Within HSE03, Nb₂C in No. 164 is found to have a cell volume per atom of 14 Å³/atom.
ScCdGaAl in No. 47 was studied in AM05, where its density of electronic states g(E) within roughly 0.2 eV on either side of the Fermi level equals 0.322 states/eV per atom and its ⟨vF⟩ equals 7.579 10⁵ m/s.
CrVO4-type InPO₄ was studied in QSGW, where its computed minimum vertical band gap equals 6.973 eV.
Within r2SCAN, CaPtSiGe₂ in No. 107 (biaxially strained by +2.4% in the (110) plane, cell otherwise fixed) is found to have a minimum optical phonon frequency ω_min at the Γ point (imaginary modes negative) of 94.43 cm^-1.
Ti₂Nb in No. 139 was studied in vdW-DF-cx, where its cell volume per atom equals 17 Å³/atom.
Within MACE-MPA-0 (machine-learned potential), Sr₄SnTe₅ in No. 139 is found to have a Voigt–Reuss–Hill shear modulus of 21.05 GPa, a VRH Young's modulus of 52.93 GPa, a c11 of 64.11 GPa, a c12 of 32.34 GPa, a c13 of 12.07 GPa and a c33 of 85.98 GPa.
Y₄C₂SbAs in No. 187 was studied in PBEsol, where its density of electronic states g(E) within roughly 0.2 eV on either side of the Fermi level equals 0.312 states/eV per atom, its Voigt–Reuss–Hill shear modulus equals 48.10 GPa, its VRH Young's modulus equals 123.4 GPa, its c11 equals 142.3 GPa, its c12 equals 71.44 GPa and its c13 equals 60.67 GPa.
Within PBEsol+D4, Cs₃TeO₄F in No. 215 is found to have a cell volume per atom of 25 Å³/atom.